## Be2B2PN5 [C2, No. 5], (101) surface plane
DFT-r2SCAN results
surface formation energy: 2.4 J m⁻²

## Mo16RuMg7O56 [P1, No. 1], (001) surface plane
DFT-r2SCAN results
surface formation energy: 0.2 J m⁻²

## K2B3C2N [C2, No. 5], (001) surface plane
r2SCAN+rVV10 results
surface formation energy: 0.2 J m⁻²

## tetragonal TlInTe2 [I4/mcm], (100) surface
DFT-r2SCAN results
surface formation energy: 0.2 J m⁻²

## Fe5Co3 [Im-3m], (100) surface
DFT-r2SCAN results
surface formation energy: 2.9 J m⁻²

## Pt2Rh [Immm, No. 71], (013) surface plane
r2SCAN+rVV10 results
surface formation energy: 2.2 J m⁻²

## TaTc24Sn4 [I-43m], (100) surface
DFT-r2SCAN results
surface formation energy: 2.1 J m⁻²

## In5Gd3 [Cmcm, No. 63], (111) surface plane
DFT-r2SCAN results
surface formation energy: 0.9 J m⁻²